First-principles data

According to DFT-r2SCAN, (111) cleavage through a layer of substitutional Cu on Co sites in CoSi2 (space group Fm-3m) (fluorite prototype, 2.05 Cu/nm² or 1 per 4 primitive cells in the plane, uncharged cell, cleavage between planes with d = 1.53 Å, Si outermost on both fracture surfaces) (remark: not checked against measurements) has a relaxed ΔW_sep per Cu atom (bulk-to-surface E_seg, negative if embrittling) of -0.42 eV, a change in relaxed work of separation ΔW_sep/W_sep,0 relative to the pure crystal of -4.1 % and a relaxed cleavage energy (sum over both faces) of 3.22 J/m2.